Computed values

RuPd2NiSi4 in Pm (+2.4% [100] uniaxial strain) was studied in PBEsol, where its density of states within about 0.2 eV of the Fermi energy equals 0.233 states/eV per atom, its elastic strain energy equals 4.109 meV per atom and its stress along the uniaxial loading direction (positive for tension) equals 4.230 GPa.

A sheet of WSeTe was studied in Stillinger-Weber (force field), where its softest optical mode frequency at q = 0 (negative if unstable) equals 96.33 cm⁻¹.